Simulation summary

Formula	Space group	Case	experimental value	Theory	Ionization potential [eV]
wurtzite AlN(11-20) surface	-	7.8 Å film	AlN (P63mc): ionisation energy 9.5 eV (air-exposed epitaxial film, unchanged after sputter and anneal, synchrotron ARUPS)	PBE	5.65
CdZn3S2Se2(11-20) surface	P3m1, no. 156	4.0 Å film	-	revPBE	5.91
ordered Hf0.5Ti0.5O2(100) surface	Pmn21, no. 31	5.8 Å film	-	PBE	7.47
ordered Cd0.5Zn0.5Cl2	C2/m, no. 12	isolated sheet, 2 layers	-	HSE06@PBE	8.78
TaVO5(010) surface	P21/m, no. 11	5.6 Å film	-	PBEsol	6.93
Mg2AsCl(11-20) surface	R3m, no. 160	6.5 Å film	-	HSE06	5.03
GeSi3C3Sn(11-20) surface	R3m, no. 160	8.4 Å film	-	PBE	4.36
tetragonal Sr2MgWO6(100) surface	-	8.2 Å film	-	r2SCAN	5.53